Computed values

We ran vdW-DF2 on In3Ga2Al2P7 (R3m) and found that its theoretical widest gap near the Fermi level is 0.773 eV and its theoretical gap between filled and empty levels is 0.773 eV.

We ran GGA-PBEsol on a Se dopant on an As site (SeAs) in K4BeAs2 (R-3m) (1 in every 8 substituted) and found that its theoretical widest gap near the Fermi level is 0.672 eV and its theoretical gap between filled and empty levels is 0.000 eV.